Nb₂Ni₃P₄ [Pnma, #62] by r2SCAN meta-GGA -> density 6.68 g/cm^3, formation energy ΔE_cp relative to the most competing phases -16 meV/atom, cohesive energy per atom 5.29 eV atom⁻¹, D(E_F) 0.40 per eV per atom
HfN [P63/mmc] by r2SCAN meta-GGA -> enthalpy of formation -1.92 eV atom⁻¹ [experiment: HfN (B1, Fm-3m): formation enthalpy = -88.2 kcal/mol (298 K)]
NaCoTaO₄ [P4₁22, #91] by r2SCAN+U -> net spin moment 0.00 μB per atom
Li₂NiCoO₄ [C2/c, #15] by r2SCAN+U -> maximum magnetic moment on an individual atom 0.98 μB, spontaneous magnetization 0.00 T, E(lowest non-FM order) − E(FM) -5 meV per magnetic atom
Mo2SiO7 [P1] by r2SCAN+rVV10 (remark: the magnetic order is undecided) -> maximum magnetic moment on an individual atom 0.54 μB, spontaneous magnetization 0.04 T, magnitude of the spin polarization at the Fermi level 43 %, E(lowest non-FM order) − E(FM) 0.0 meV per magnetic atom
Mn₃MoN₄ [I4̄2m, #121] by r2SCAN meta-GGA -> calculated band gap 0.59 eV
SnSb2Se3S [P21/m] by r2SCAN+rVV10 -> net spin moment 0.00 μB per atom
GdBeC2 [P42/mbc] by r2SCAN meta-GGA (remark: the magnetic order is undecided) -> net spin moment 0.00 μB per atom
PdAu2 [Immm] by MS2 -> mean atomic volume 16.1 Å³ per atom
Ca₂Si (dicalcium silicide) [P4/nmm, #129] by r2SCAN meta-GGA -> density 2.08 g/cm^3, formation energy ΔE_cp relative to the most competing phases 103 meV/atom, cohesive energy per atom 3.39 eV atom⁻¹ [experiment: Ca2Si (Pnma): density = 2.12 g/cm³ (X-ray)]
AgNbSiS₄ [Amm2, #38] by r2SCAN+rVV10 -> mean atomic volume 19.9 Å³ per atom
Mn3IrAl2 [Amm2] by r2SCAN meta-GGA -> calculated band gap 0.00 eV